[RPBE on r2SCAN geometries] Mg-for-Nb substitution in amorphous NbN, mean value over the sites sampled (remark: not checked against measurements; a learned potential made the glass): substitution energy (against bulk Mg and bulk Nb) = 0.53 eV
[r2SCAN molecular dynamics] monolayer of MoS2, one impact of a neutral 50 eV Ar atom, incident at 75° from the normal, on a line that passes 1.74 Å from S at the top and 1.81 Å from S at the top, slab at 0 K, depths below the host's highest atom, negative above it (remark: one trajectory, not a mean): kinetic energy of the projectile (at 26 fs) = 49.53 eV, kinetic energy of the projectile (at 30.2 fs) = 49.45 eV, kinetic energy of the projectile (at 44.6 fs) = 45.45 eV, kinetic energy of the projectile (at 51.6 fs) = 46.42 eV, kinetic energy of the projectile (at 77.8 fs) = 44.92 eV, kinetic energy of the projectile (at 99.6 fs) = 46.53 eV
[G0W0@ωB97X-D3(BJ)//ωB97X-D3(BJ)] gaseous P(SiH3)2, name: bis(silyl)phosphorus (remark: not checked against measurements): binding energy of occupied level 7 (counted from the highest, with levels of like energy grouped) = 13.2 eV, binding energy of occupied level 8 (counted from the highest, with levels of like energy grouped) = 13.3 eV, binding energy of occupied level 9 (counted from the highest, with levels of like energy grouped) = 16.3 eV, binding energy of occupied level 10 (counted from the highest, with levels of like energy grouped) = 16.8 eV, binding energy of occupied level 11 (counted from the highest, with levels of like energy grouped) = 17.9 eV, binding energy of occupied level 12 (counted from the highest, with levels of like energy grouped) = 19.9 eV
[PBE0-D3(BJ) on r2SCAN+rVV10 geometries] a-Si:H with C_H = 10 at.% (simulation cell: H12Si108), reaction Si-Si + CH3OH → Si-OCH3 + H-Si of one molecule with one Si-Si bond, at one 2.43 Å bond picked for a low product, with the attacked Si bonded to 4 Si, and the leaving Si to 4 Si at angles of 62°, 91° and 119° to the bond (remark: not checked against measurements; a learned potential made the glass; some cells of the glass have a lower form): energy of the molecule beside the bond before it reacts (relative to the free gas and the empty glass) = 1.24 eV
[PBEsol on rescaled r2SCAN geometries] titanium disilicide (TiSi2) (Fddd), freestanding 1.24 nm (010) film, 18-atomic-layer slab, a shortest and c longest, Si termination on both sides, each cut 0.72 Å above the next Ti plane, ordered H overlayer adsorbed on the top side at a coverage of 4.9 atoms nm⁻² (remark: not checked against measurements): adsorption energy per H atom (against ½ H2, negative if bound, without zero-point energy) = -0.46 eV
[binary-encounter-Bethe (BEB) theory on G0W0 levels//ωB97X-D3(BJ)] gaseous SiHFCl2, name: dichlorofluorosilane (remark: not checked against measurements): electron-impact ionization rate coefficient (Maxwellian electrons, kT = 2 eV) = 1e-16 m³/s, electron-impact ionization rate coefficient (Maxwellian electrons, kT = 3 eV) = 1.2e-15 m³/s, electron-impact ionization rate coefficient (Maxwellian electrons, kT = 5 eV) = 1e-14 m³/s, electron-impact ionization rate coefficient (Maxwellian electrons, kT = 10 eV) = 6.3e-14 m³/s
[r2SCAN+rVV10] SF6 on free-standing single-layer h-BN, molecular adsorption, coverage 0.74 nm⁻²: net Bader charge on the adsorbate = -0.02 e, vacuum level shift on adsorption = -0.03 eV
[PBEsol on HSE06 geometries] wurtzite AlN (P63mc), Ge on Al's site next to Zn on Al's site, charge +1, spin 1/2, about C1 symmetry, nucleus: N with 3 Al at 1.85 to 1.89 Å and 1 Zn at 1.95 Å, 3.29 Å from the atom with the most spin: isotropic ¹⁴N hyperfine coupling a = 1.68 MHz, axial ¹⁴N hyperfine coupling b (A∥ = a + 2b) = 3.75 MHz, quadrupole coupling eQVzz/h of ¹⁴N = 1.07 MHz, net spin on the atom (in its Voronoi cell) = 0.074 electrons
[rev-vdW-DF2] CO2 adsorbed on Ru(10-15) precovered with 14.8 O per nm², 1.35 nm² cell (remark: this method missed its lab check on clean surfaces; the search may have missed a lower arrangement of the layer): adsorption energy (negative if bound) = -0.23 eV
[DFT (r2SCAN)] palladium silicide (Pd2Si) (P-62m), Fe2P-type, uniaxial tension along [2-1-10], other stress components relaxed: volume change (at 1% tensile strain) = 0.1 %, volume change (at 2.5% tensile strain) = 0.4 %, volume change (at 5% tensile strain) = 0.9 %, volume change (at 7.5% tensile strain) = 1.4 %, volume change (at 10% tensile strain) = 2.0 %, volume change (at 12.5% tensile strain) = 2.5 %
[RPBE] Mn_Al substitutional defect at the coincidence-site interface of RuAl(110) and TiN(111) with N termination of TiN, one solute per 1.64 nm² of interface, lattice-matched at 13:21 surface cells with a 11.3° twist, mismatch strain of 1.7% and -1.2% taken up by TiN (remark: the same calculation in r2SCAN missed its lab check; an idealized interface, with no sites tried inside the TiN): Rice-Wang change in the work of separation per solute atom (negative if embrittling) (solute on the TiN fracture surface) = 1.15 eV
[hybrid DFT (HSE06)] 4H-SiC (P63mc), Mg on Si's site next to Sc on Si's site, in its lowest form at each charge (remark: the spin is unsure; not checked against measurements): change in formation energy at a hydrostatic volume change of -1.5% (charge +1, Fermi level at the valence band top) = 367 meV, change in formation energy at a hydrostatic volume change of +1.5% (charge +1, Fermi level at the valence band top) = -364 meV, change in formation energy at -2% biaxial strain in the (001) plane (charge +1, Fermi level at the valence band top) = 1054 meV, change in formation energy at +2% biaxial strain in the (001) plane (charge +1, Fermi level at the valence band top) = -961 meV, change in formation energy at -1% strain under uniaxial stress along [100] in the most favourable orientation (charge +1, Fermi level at the valence band top) = 253 meV, change in formation energy at +1% strain under uniaxial stress along [100] in the most favourable orientation (charge +1, Fermi level at the valence band top) = -179 meV
[rev-vdW-DF2] the reaction HCOOH* → CHOH* + O* on Ir(211) precovered with 1.6 (Cp) per nm², 1.82 nm² cell (remark: this method missed its lab check on clean surfaces' barriers; the clean surface's cell may differ in width): energy of the transition state less that on the clean surface, both relative to the gas = 0.03 eV
[rev-vdW-DF2] reaction Hf(MeCp)2* → Hf(cyclo[C(CH2)CHCHCHCH])(MeCp)* + H* on Hf/N-terminated HfN(100) (remark: the barrier may be too low, as DFT didn't follow the whole path): C-H distance in the transition state (breaking bond) = 1.35 Å, magnitude of the transition state's imaginary frequency (rigid slab) = 612 cm-1, net Bader charge on the adsorbate in the transition state = -0.46 e, zero-point correction to the forward barrier = -0.15 eV
[hybrid DFT (HSE06)] hafnium oxide (HfO2) (Pca2_1), aluminum-hydrogen pair (Al_Hf–H_i), charge +1, spin 1/2, about C1 symmetry, nucleus: Al with 5 O at 1.85 to 1.97 Å and 1 H at 2.12 Å, part of the defect, 2.47 Å from the atom with the most spin (remark: a lower, rearranged state exists; the electron may be partly the host's own; the isotropic part lacks core polarization): principal ²⁷Al hyperfine value (smallest in size) = -6.76 MHz, principal ²⁷Al hyperfine value (middle in size) = -9.14 MHz, principal ²⁷Al hyperfine value (largest in size) = -9.19 MHz
[hybrid DFT (HSE06)] antiferrodistortive strontium titanate, nickel atom occupying a titanium lattice site, charge -2, spin 1, about C4h symmetry, nucleus: O with 1 Ti at 1.82 Å, 1 Ni at 2.04 Å and 4 Sr at 2.70 to 2.76 Å, 2.04 Å from the atom with the most spin, mean of 6 alike (remark: some of the distortion may be the host's own): net p spin on the atom (in its PAW sphere) = 0.030 electrons
[binary-encounter-Bethe (BEB) theory on G0W0 levels//ωB97X-D3(BJ)] gaseous ZrF3Cl, name: chlorotrifluorozirconium (remark: not checked against measurements): total electron-impact ionization cross section at 200 eV = 8.93 Å², total electron-impact ionization cross section at 500 eV = 5.66 Å², total electron-impact ionization cross section at 1000 eV = 3.54 Å²
[r2SCAN + harmonic transition-state theory] V_O near the Al2SiO5/GaN(0001) interface, 0.8 Å into the amorphous Al2SiO5 from interface 1, the Ga face, (0001), of GaN against Al2SiO5, total charge +2, reaction: H in the O vacancy + H on a nearby anion → the vacancy + H2 (remark: one path at one site in one model; the reactants have a lower arrangement; only H's modes are counted; no tunnelling; not checked against measurements): kinetic isotope effect on the forward rate, hydrogen over deuterium (at 125 °C) = 3.7, kinetic isotope effect on the forward rate, hydrogen over deuterium (at 400 °C) = 2.2
[hybrid DFT (HSE06)] zircon-type hafnium silicate, lanthanum-titanium pair (La_Hf–Ti_Hf), charge +1, spin 1, about C1 symmetry, nucleus: La with 8 O at 2.31 to 2.46 Å, part of the defect, 4.83 Å from the atom with the most spin: net spin on the atom (in its Voronoi cell) = 0.007 electrons, net s spin on the atom (in its PAW sphere) = 0.001 electrons, net p spin on the atom (in its PAW sphere) = 0.006 electrons, net f spin on the atom (in its PAW sphere) = 0.001 electrons
[HSE06-D3(BJ)//r2SCAN+rVV10 with a ωB97M-V cluster correction] amorphous SiO2 with 1.4 × 10¹⁴ free OH groups/cm², etch step (*O)2SiF2 + HF(g) → (*O)SiF3 + *OH (HF breaking the Si-O back bond, with a neighbouring group of the surface as the proton's relay; once the site has reacted with 1 HF), Si center, neighbors before reaction F (1.58 Å), F (1.58 Å), O (1.59 Å) and O (1.61 Å), scission of the 1.61 Å bond, 1.45 nm² cell (remark: not checked against measurements; one patch of a glass that a learned potential made; one site of one small amorphous model; the surface is metastable, as it has a lower form): adsorption energy before reaction (negative if bound) = -0.43 eV
[DFT (r2SCAN)] Na at the Mo(001)/TiN(001) coincidence interface, substitution at the most open Mo site, coverage one solute per 0.79 nm², 8 and 9 surface cells matched, relative rotation 45°, TiN strained -0.7% and -0.7% (remark: not checked against measurements; an idealized interface, with no sites tried inside the TiN): segregation energy from a substitutional site in bulk Mo (negative if bound) = -1.66 eV
[binary-encounter-Bethe (BEB) theory on G0W0 levels//ωB97X-D3(BJ)] gaseous CoCp(CO)(thf), name: carbonyl(cyclopentadienyl)(tetrahydrofuran)cobalt (remark: not checked against measurements; a ground state's spin is unsure): total electron-impact ionization cross section at 8 eV = 0.353 Å², total electron-impact ionization cross section at 10 eV = 1.30 Å², total electron-impact ionization cross section at 12 eV = 2.40 Å², total electron-impact ionization cross section at 15 eV = 5.20 Å², total electron-impact ionization cross section at 20 eV = 11.4 Å², total electron-impact ionization cross section at 30 eV = 21.2 Å²
[harmonic transition-state theory on r2SCAN+rVV10//rev-vdW-DF2] dissociation of adsorbed Al(CH3)Cl into adsorbed Al(CH3) and Cl on Ni(111) (remark: the same calculation in rev-vdW-DF2 missed its lab check on barriers; the saddle is mainly another motion than the bond's breaking): log10 of the forward rate constant in s⁻¹ (200 °C) = 11.8, log10 of the forward rate constant in s⁻¹ (300 °C) = 11.9, log10 of the forward rate constant in s⁻¹ (400 °C) = 12.0, log10 of the backward rate constant in s⁻¹ (300 °C, per site at unit coverages) = 9.7
[rev-vdW-DF2] Mo(110) (clean), band of the symmetric C-H stretch of CH3 bonded to three Mo (one mode per cell) at the reacting site after the step GaMe3 → GaMe2* + Me*, 1.1 nm² surface cell (remark: the product may have lower forms): mean length of the stretching bonds = 1.132 Å